Compound; Space group; Theory; Calculated difference between the minimum direct gap and the fundamental gap with the TASK functional [eV]
Sc2SnTe4; C2/m; TASK; 0.59